First-principles data

We ran r²SCAN+rVV10 on the reaction HfCp(NMe2)3 → Hf(C5H5)(NMe2)2* + NMe2* (HfCp(NMe2)3 = (cyclopentadienyl)tris(dimethylamido)hafnium) at a full inhibitor layer of N,N-dimethylaniline (bound by PhNMe2 → C8H10N* + ½ H2; 1.9 per nm²) on pristine Ru(0001) (1.57 nm² cell) (remark: not checked against measurements; from a constrained structure, not a true saddle; the inhibitors move aside, over an unknown barrier) and found that its transition-state energy (relative to the separated reactants) is 2.17 eV, its activation barrier (from the adsorbed state) is 3.03 eV and its shift of the transition-state energy by the inhibitor (inhibited less uninhibited surface, each at its best site) is 4.65 eV.